DFT-HSE06 gives nitrogen vacancy (V_N) in the vicinity of the HfO2/GaN(0001) interface (1.5 Å into the GaN from interface 1, the Ga face, (0001), of GaN against HfO2, at a site bonded to 4 Ga) (remark: one site in one model) a total spin moment in charge state 0 of 1 μB, a R_min(Ga-Ga) across the vacancy (charge 0) of 2.99 angstrom and a highest Hirshfeld atomic spin density, on Ga, q = 0 of 0.17 μB.

HISS gives a near-interface W vacancy in the amorphous HfO2/monolayer WSe2 stack (3.2 Å into the monolayer WSe2 from interface 1, at a site bonded to 6 Se, Fermi level at the VBM of monolayer WSe2, against bcc W) (remark: one site in one model; the carrier is trapped on other atoms nearby; not converged with the cell's size; a hybrid's energy for a metal is a doubtful reference; not checked against measurements) an E_f (q = -3) of 8.08 eV.

DFT-r2SCAN predicts that an O atom (bonded to 2 In and 1 Ga; 2.53 Å from the defect) at interstitial H (charge -1; as H on metal; nearest metals In at 1.8 Å, In at 1.8 Å, Ga at 3.0 Å, Ga at 3.1 Å and In at 3.3 Å) in amorphous In-Ga oxide (In:Ga = 2:1) (remark: such values missed their lab check; a learned potential made the glass; usually not the lowest form at this charge) has a ¹⁷O QCC (C_Q) of 5.02 MHz and an electric-field-gradient (EFG) asymmetry η of 0.77.

DD-RSH-CAM gives a Ta interstitial defect in zincblende zinc monosulfide (remark: a lower state may be missing; spin-orbit coupling matters here, and is left out; less sure for a partly filled d or f shell; this method missed its lab check) a transition level ε(3+/2+) measured from the VBM of 1.03 eV, a transition level ε(3+/2+) measured down from the CBM of 3.07 eV, a transition level ε(2+/1+) measured from the VBM of 2.91 eV, a transition level ε(2+/1+) measured down from the CBM of 1.18 eV, a transition level ε(1+/1−) measured from the VBM of 3.77 eV and a transition level ε(1+/1−) measured down from the CBM of 0.32 eV.

r2SCAN+rVV10 predicts that perovskite NaTaO3 ((111) film at -2% biaxial strain, space group P21/c, pseudocubic axes a ≤ b ≤ c) (remark: not checked against measurements) has a unit-cell edge length a of 3.826 angstrom, a unit-cell edge length b of 3.842 angstrom, a unit-cell dimension c of 3.842 angstrom, a unit-cell volume per formula unit (V/Z) of 56.43 Å³, a mean metal–anion–metal bridging angle between octahedra of 153.0 degrees and a maximum deviation of the cell angles from 90° of 1.5 degrees.

DFT-r2SCAN gives Li on Mg's site next to Ti on Mg's site in MgO (space group Fm-3m) (charge +1) a QTAIM charge of a single O atom 1.4 Å away from the defect centre of -1.47 e, a QTAIM charge of a single O atom 1.5 Å away from the defect centre of -1.47 e, a mean Bader charge on 2 O atoms at 2.5 Å from the defect centre of -1.53 e, a mean Bader charge on 2 O atoms at 2.6 Å from the defect centre of -1.65 e, an O Bader charge averaged over 2 atoms of the type with the lower signed value among 2 types 3.3 Å from the defect center of -1.66 e and a 2-atom average QTAIM charge for the higher-valued of 2 kinds of O site 3.3 Å from the defect centre of -1.56 e.

r2SCAN+rVV10 gives ZrCl4 on clean Ru(10-10) (coverage 1.09 per nm², intact) a surface distortion energy of 0.22 eV, an adsorbate deformation energy of 3.14 eV, an interaction energy of the strained adsorbate and surface in the distortion/interaction analysis of -8.12 eV, a non-local dispersion part of the adsorption energy of -0.86 eV, a zero-point vibrational energy difference upon adsorption of 0.02 eV and a highest harmonic ν̃ of the adsorbate of 290 cm-1.

PBEsol on HSE06 geometries gives a Ca–B defect pair (Ca_{Al}–B_{Al}) in aluminium nitride (AlN) (charge 0, spin 1/2, about Cs symmetry, nucleus: Al with 4 N at 1.87 to 1.92 Å, 1.92 Å from the atom with the most spin) (remark: the isotropic part lacks core polarization) an isotropic component of the aluminum-27 hyperfine interaction of -20.4 MHz and a ²⁷Al anisotropic hyperfine constant b (A∥ = a + 2b) of 0.92 MHz.

DFT-r2SCAN predicts that a near-interfacial V_O center in the Al2O3 (amorphous)/β-Ga2O3(-201) stack (6.0 Å into the β-Ga2O3 from interface 1, at a site bonded to 4 Ga, Fermi level at the VBM of β-Ga2O3, against O2 molecules) (remark: one site in one model; not checked against measurements) has an E_f (q = +2) of 0.61 eV, an E_f (q = +1) of 3.19 eV and an E_f (q = 0) of 5.17 eV.

r2SCAN on PBEsol geometries predicts that W randomly substituted for Mo in cubic molybdenum (Mo) (space group Im-3m) (6.0 per 100 lattice sites) has a g(EF), electronic density of states per atom at the Fermi level of 0.51 states/(eV atom).

DD-r2SCAN predicts that Ga-site Rh in β-gallium sesquioxide (on the Ga site with 6 O neighbours at a mean 2.00 Å, net spin 1 μB at charge +1 and 0 μB at charge 0) (remark: such values missed their lab check) has a vertical PL energy, conduction band electron captured by the defect at q = +1 of 2.65 eV and an optical ionization energy (vertical) for electron detrapping from charge 0 of 4.25 eV.

LAK on r2SCAN geometries predicts that heavily doped CdTe (F-43m) with 1.56% substitution of Te by Sb ([Sb] = 2.3×10²⁰ cm⁻³) (periodic array of neutral dopants, at the undoped r2SCAN+rVV10 lattice, no spin-orbit coupling) (remark: not checked against measurements; its carriers are neither clearly free nor bound) has an energy shift of the bottom of the conduction band on doping, with the cores of the host atoms lined up of 0.027 eV, a Bloch spectral weight of the CB edge of 100 % and a Sb character of the CBM of 0.7 %.

B3LYP-D4/C-PCM predicts that the first transition state in the aqueous cleavage of the Si-H bond of SiH(SiH3)F-H (a cluster model of silicon) by water (3 further explicit waters, in pure water, associative path; at this point: Si-O forms and 2 H transfers) has a r(Si–H_leaving) of 1.490 angstrom, a magnitude of the imaginary vibrational frequency of 297 cm-1, a Si-O distance (forming bond) of 1.894 angstrom and an angle of the bond being formed to the leaving-group bond of 90 degrees.

HSE06 ΔSCF on r2SCAN+rVV10 geometries predicts that a surface O atom (bonded to 2 H and Zn; donating 2 H bonds to O; 0.6 Å above the adsorbate-free surface's top heavy atom) beside reacted Si2Cl6 (split into Cl5Si2 (on O) and Cl (on Zn)) on (0001)-oriented wurtzite-phase ZnO, surface-hydroxylated to 5.6 bridging OH groups/nm² (coverage 0.92 per nm²) (remark: its lab check passed, but had no case like this; the slab has an unscreened polarization field; the slab's own field lowers the top's lines by roughly 0.2 eV against the substrate's; other products may be lower) has an EB(O 1s) (adsorbate-free surface E_vac = 0, calibrated to one experimental line) of 535.96 eV and an O 1s BE shift from the substrate signal of 2.84 eV.

transition-state theory on HSE06-D3(BJ)//r2SCAN+rVV10 gives the reaction SiH2Cl* → SiH2* + Cl* (decomposition of an adsorbed fragment; the group's Cl moves to a surface Ge atom that is three or more bonds from its site, and its Si atom bonds to a surface Ge atom that is two bonds from its site) at the two atoms of one dimer (Ge-SiH2Cl and Sn-Cl) on clean Ge(001)-(2×1) apart from the reaction site (2.56 nm² cell) (remark: r2SCAN+rVV10 missed its lab check on barriers; a higher saddle may lie on the way; a lower path may exist; a state with two lone dangling bonds may have a lower, spin-polarized form; other bonds change too; the reference surface relaxed to a lower form) a base-10 logarithm of the barrier-crossing rate constant in s⁻¹ at 300 °C of -0.6, a base-10 logarithm of the barrier-crossing rate constant in s⁻¹ at 400 °C of 1.3 and a base-10 logarithm of the barrier-crossing rate constant in s⁻¹ at 500 °C of 2.7.

DFT-r2SCAN predicts that a Si–F defect pair (Si_{Ge}–F_{O}) in α-quartz germanium(IV) oxide (charge +1) (remark: such values missed their lab check) has a ΔEB(Ge 2p) w.r.t. perfect bulk (initial-state approx., 1 atom, 4.3 Å from defect center) of 0.39 eV, a ΔEB(O 1s) w.r.t. perfect bulk (initial-state approx., 1 atom, 5.1 Å from defect center) of 0.82 eV, a ΔEB(Ge 2p) w.r.t. perfect bulk (initial-state approx., 1 atom, 5.2 Å from defect center) of 0.40 eV, a ΔEB(Ge 2p) w.r.t. perfect bulk (initial-state approx., 1 atom, 5.3 Å from defect center) of 1.14 eV and a ΔEB(Ge 2p) w.r.t. perfect bulk (initial-state approx., 1 atom, 5.4 Å from defect center) of 1.19 eV.

RPBE on rescaled r2SCAN geometries gives a free-standing 1.03 nm diameter [10-10] nanowire of Pt2Al3 (space group P-3m1) (38 atoms per repeat, as Al22Pt16) a g(EF), electronic density of states per atom at the Fermi level of 0.322 states/(eV atom).

PBEsol on HSE06 geometries predicts that a F–Cl defect pair (F_{O}–Cl_{O}) in monoclinic zirconium(IV) oxide (charge -1, spin 1/2, on the O site with 3 Zr at a mean 2.09 Å and the O site with 3 Zr at a mean 2.09 Å, about C1 symmetry, nucleus: Zr with 7 O at 2.06 to 2.29 Å, 3.26 Å from the atom with the most spin) (remark: hardly checked against measurements for such a metal; this charge is never the stable one; the orbital term is left out, and may be large; the isotropic part lacks core polarization) has a ⁹¹Zr dipolar hyperfine term T (A∥ = a_iso + 2T) of -2.58 MHz.

DD-RSH-CAM gives Mg-site Pd in cubic ordered Mg0.75Cd0.25Te (space group P-43m) (an ordered alloy) (remark: spin-orbit coupling matters here, and is left out; less sure for a partly filled d or f shell) a transition level ε(1+/0) measured from the VBM of 0.50 eV, a transition level ε(1+/0) measured down from the CBM of 2.85 eV, a transition level ε(0/1−) measured from the VBM of 1.40 eV, a transition level ε(0/1−) measured down from the CBM of 1.96 eV, a transition level ε(1−/2−) measured from the VBM of 2.98 eV and a transition level ε(1−/2−) measured down from the CBM of 0.37 eV.

optB88-vdW//rev-vdW-DF2 gives the Rh(CH2CHCH2)2(CH2CHCH)/Rh(100) adsorption system (remark: the same calculation in rev-vdW-DF2 missed its lab check; a bond is so stretched that an adsorbate may be little more than its pieces; some starts fell apart, so it may be short-lived) an energy of formation from Rh(s), CH4(g) and H2(g) of 6.31 eV.

r2SCAN-D4//rev-vdW-DF2 predicts that gaseous ZnC19H37N3 in the saturated vapor over solid Zn2(C17H32N3)2(Et)2 (C17H32N3 has SMILES CCN(CC)C(=NC1CCCCC1)[N-]C1CCCCC1) (molecular crystal, space group P-1) (remark: the same calculation in rev-vdW-DF2 missed its lab check on differences between like compounds; melting and decomposition are ignored; this method overstates metal-organics' vapor pressures, on average over tenfold; a very soft mode may overstate the entropy and pressure) has a vapor mole fraction yi at P_sat = 1 Torr of 0.98.

transition-state theory with Eckart tunneling on ωB97M-V//ωB97X-D3(BJ) predicts that the gas-phase insertion MoHCp(CO)3 + SiCl2 → Mo(SiHCl2)Cp(CO)3 (remark: this method missed its lab check on rates; may be far slower at low pressure) has a log10(k∞/cm³ molecule⁻¹ s⁻¹) at 100 °C of -22.6, a log10(k∞/cm³ molecule⁻¹ s⁻¹) at 200 °C of -21.1, a log10(k∞/cm³ molecule⁻¹ s⁻¹) at 300 °C of -20.2 and a log10(k∞/cm³ molecule⁻¹ s⁻¹) at 400 °C of -19.5.

r2SCAN ΔSCF on r2SCAN+rVV10 geometries predicts that a C atom (bonded to H, 2 C and Mg; one of 3 alike) of intact adsorbed MgCp2 on bare (0001)-oriented cobalt surface (coverage 1.19 per nm²) (remark: not checked against measurements; partly dissociated, with a bond stretched by over 18%; at best metastable, as a reacted form is lower) has a core-level C 1s binding-energy shift (relative to C bonded to H, 2 C and Mg in gaseous MgCp2, after adding the adsorbate-free surface's work function) of -0.56 eV, an initial-state part of the C 1s shift (relative to C bonded to H, 2 C and Mg in gaseous MgCp2, after adding the adsorbate-free surface's work function) of 1.67 eV and a final-state (screening) part of the C 1s shift (relative to C bonded to H, 2 C and Mg in gaseous MgCp2, after adding the adsorbate-free surface's work function) of -2.23 eV.

ωB97M-V/SMD//B3LYP-D4 predicts that Si-C bond cleavage of the Si(OH)3-C2H5 cluster by the HF2⁻ anion in aqueous solution (pristine or plasma-exposed low-k film model) (3 further explicit waters, etchant at 1 mol/L, associative path) (remark: this method missed its lab check) has a gas-phase electronic contribution to ΔG‡ at 25 °C of 45.9 kJ mol⁻¹, an implicit solvation term in ΔG‡ (25 °C) of 47.6 kJ mol⁻¹, a ΔZPE‡ at 25 °C of 7.5 kJ mol⁻¹, a thermal contribution to the activation enthalpy (excluding zero-point energy) at 25 °C of -1.1 kJ mol⁻¹ and a −TΔS contribution to ΔG‡ at 25 °C of 56.1 kJ mol⁻¹.

DD-PBE0 on HSE06 geometries predicts that Ba on Hf's site next to interstitial Cu in monoclinic HfO2 (space group P21/c) (charge 0, spin 1/2, about C1 symmetry, nucleus: Hf with 7 O at 2.06 to 2.22 Å and 1 Cu at 2.55 Å, 2.55 Å from the atom with the most spin) (remark: hardly checked against measurements for such a metal; the isotropic part lacks core polarization) has an A_iso(¹⁷⁷Hf) of -5.56 MHz and a ¹⁷⁷Hf dipolar HFC A_dip (A∥ = A_iso + 2A_dip) of -0.30 MHz.

r2SCAN+rVV10 gives the etch step *Ru + *F → RuF(g) (the Ru is an adatom, and takes F from the terrace) on (110) surface of RuAl with 1.0 terrace F per nm² (1.00 nm² cell) (remark: r2SCAN+rVV10's magnetism here may be an artefact) a Ru-F separation at the saddle point (bond formed in the reaction) of 1.97 angstrom, an interatomic Al-F distance in the activated complex (bond cleaved by the reaction) of 2.24 angstrom and a lower bound on the imaginary-mode wavenumber of the transition state of 160 cm-1.

r2SCAN ΔSCF gives an O atom (neighbours Zn at 1.87 Å (which has 4 O), Zn at 1.88 Å (4 O), Zn at 1.93 Å (4 O); 2.94 Å from the defect) at an O vacancy (charge 0; the missing O was bonded to 2 In and 1 Zn; nearest metals In at 2.0 Å, In at 2.1 Å, Zn at 2.6 Å, Zn at 2.8 Å and Zn at 3.4 Å) in non-crystalline In-Zn oxide of metal composition In:Zn = 1:3 (remark: not checked against measurements; a learned potential made the glass; it may ionize in a larger cell) an O 1s core-level binding energy shift relative to the O average in the defect-free film of -0.42 eV.

DFT (LDA) gives magnesium and vanadium co-doped zinc blende AlN, 8.33 at.% Mg and 4.17 at.% V on the cation sublattice (stress-free, one quasi-random Al42Mg4V2N48 cell) (remark: not checked against measurements) a unit-cell edge length a of 4.372 angstrom.

transition-state theory on rev-vdW-DF2//r2SCAN+rVV10 gives the reaction H2O(g) → OH* + H* (dissociative adsorption; OH goes to the Ga atom and H to the P atom) at the two atoms of one dimer (bare Ga and bare P) on clean mixed-dimer 2×4 reconstruction of GaP(001) (2.36 nm² cell) (remark: r2SCAN+rVV10 missed its lab check on barriers) a log_10 r for barrier crossing from the gas phase (r in s⁻¹ per unoccupied site, p = 1 Torr, T = 400 °C) of 1.5, a log_10 r for barrier crossing from the gas phase (r in s⁻¹ per unoccupied site, p = 1 Torr, T = 550 °C) of 1.8, a log_10 r for barrier crossing from the gas phase (r in s⁻¹ per unoccupied site, p = 1 Torr, T = 700 °C) of 2.0, a lg(k/s⁻¹) for passage over the barrier from the adsorbed state at 400 °C of 7.9, a lg(k/s⁻¹) for passage over the barrier from the adsorbed state at 550 °C of 8.6 and a lg(k/s⁻¹) for passage over the barrier from the adsorbed state at 700 °C of 9.1.

DFT-PBEsol predicts that the band of the bend of OH bonded to Si (mixed with the Si-O stretch of OH bonded to Si; motion of the slab's own bonds; the highest in wavenumber of 3 such; 2 modes per cell) at the reacting site before the step O-H* + O-Si(nPr)Cl2* → (O)2Si(nPr)Cl* + HCl (earlier: Si(nPr)Cl3 binds at O-H and loses Cl as HCl) on amorphous SiO2 slab bearing 4.1 OH per square nanometer of surface (1.5 nm² cell) (remark: such values missed their lab check in r2SCAN+rVV10; one small patch, and a learned potential made the glass) has an intensity-weighted harmonic frequency ΣI_iω_i/ΣI_i of 1039 cm-1.

DFT-HSE06 gives an O–C defect pair (O_{N}–C_{N}) in sinoite (disilicon dinitride oxide) (charge +1, spin 1/2, about C1 symmetry, nucleus: C with 3 Si at 1.79 to 1.82 Å, part of the defect and with the most spin) an isotropic ¹³C hyperfine coupling constant of 61.7 MHz, a dipolar ¹³C hyperfine coupling constant T (A∥ = a_iso + 2T) of 67.4 MHz, a site spin magnetisation (Voronoi-cell integration) of 0.797 electrons, a local s-channel spin population (PAW-sphere projection) of 0.022 electrons and a site-projected net spin of p character (PAW sphere) of 0.377 electrons.

DD-r2SCAN + one-dimensional multiphonon theory with HSE06 coupling gives Ti-site Ni in anatase (titanium(IV) oxide) (net spin 1 μB at charge +1 and 0 μB at charge 0) (remark: the same atoms are lower as another defect; a lower electronic state was found; the host also self-traps holes; from an extrapolated curve; such values missed their lab check badly, and real capture can be far faster) a direct multiphonon-emission cross section for valence-band hole capture at room temperature, q = 0 of 7e-15 cm².